Computed values

With HSE06 ΔSCF on r2SCAN+rVV10 geometries, we obtain for a C atom (in C2H5; bonded to 3 H and C) of the adsorbed product of the step GaEt3 → GaEt2* + Et* on bare monoclinic HfO2(-111) (coverage 0.76 per nm²) (remark: its lab check passed, but had no case like this; the product may have lower forms) a C 1s core ionization energy (relative to the vacuum level of the surface with no adsorbate, calibrated using one experimental peak) of 289.33 eV.
With r2SCAN, we obtain for c-BN:C (F-43m) with C_B on 1.56% of B sites, 1.3×10²¹ cm⁻³ (periodic doping, neutral charge state, lattice vectors held at pristine r2SCAN values, 3m symmetry at the dopant, SOC off) (remark: not checked against measurements; other states lie between the host-like edges) a theoretical E_g(doped) − E_g(undoped), taken between host-like band edges of -0.047 eV.